Task: estimate the HSE06 on r2SCAN geometries result for an O atom (bonded to 1 In, 1 Ga and 2 Zn; 3.38 Å from the defect) at an O vacancy (charge +2; the missing O was bonded to 2 In and 2 Zn; nearest metals Zn at 2.3 Å, In at 2.4 Å, Zn at 2.5 Å, In at 2.6 Å and Zn at 3.0 Å) in amorphous indium gallium zinc oxide with an atomic ratio of In:Ga:Zn = 5:1:6 (remark: such values missed their lab check; a learned potential made the glass; the sign means little, as η is near 1).
Answer: ¹⁷O quadrupolar coupling constant C_Q 2.33 MHz

Q: What does LAK on r2SCAN geometries give for an O atom (bonded to 2 In and 1 Ga at 1.93 to 2.21 Å) in amorphous indium gallium zinc oxide with an atomic ratio of In:Ga:Zn = 1:2:1 (undefected host, quenched structure no. 1) (remark: such values missed their lab check; a learned potential made the glass; the sign means little, as η is near 1)?
A: The ¹⁷O quadrupolar coupling constant C_Q is -3.12 MHz.

Task: estimate the r²SCAN result for an O atom (bonded to 1 In and 2 Ga; 2.68 Å from the defect) at an O vacancy holding one H (charge -1; as H on metal; the missing O was bonded to 1 In and 2 Ga; nearest metals Ga at 1.6 Å, Ga at 2.2 Å, In at 2.5 Å, Ga at 2.7 Å and Ga at 3.5 Å) in amorphous indium gallium zinc oxide with an atomic ratio of In:Ga:Zn = 2:3:1 (remark: such values missed their lab check; a learned potential made the glass; it may ionize in a larger cell; metals trap two of the electrons, and in HSE06 such forms are almost never as stable as charge +1).
Answer: ¹⁷O quadrupolar coupling constant C_Q 5.74 MHz and asymmetry parameter of the nuclear quadrupole interaction 0.31

Q: What does r²SCAN give for an O atom (bonded to 3 In; to 4 In without the defect; 3.11 Å from the defect) at an O vacancy holding one H (charge -1; as H on metal; the missing O was bonded to 3 In and 1 Ga; nearest metals In at 2.1 Å, Ga at 2.2 Å, In at 2.5 Å, In at 2.7 Å and In at 3.7 Å) in amorphous In-Ga-O with In:Ga = 3:1 (remark: such values missed their lab check; a learned potential made the glass; it may ionize in a larger cell; metals trap two of the electrons, and in HSE06 such forms are almost never as stable as charge +1)?
A: The ¹⁷O quadrupolar coupling constant C_Q is 4.35 MHz and the asymmetry parameter of the nuclear quadrupole interaction is 0.78.